Calculated properties

crystal & symmetry & system & method & hole effective mass m$_{h}$* harmonically averaged over directions [m₀] \\
\hline
Ag$_{4}$Cd$_{2}$SnGeS$_{8}$ & Pm, #6 & at 4.5 gigapascals & SCAN & 0.460 \\